| crystal | symmetry | case | functional | density of electronic states g(E) within roughly 0.4 eV on either side of the Fermi level [states/eV per atom] |
|---|---|---|---|---|
| Y2Ru3CoSi4 | P-4m2 | - | vdW-DF2 | 0.494 |
| WMo3C2 | P2 | neutral O interstitial, 24-atom cell | r²SCAN | 0.544 |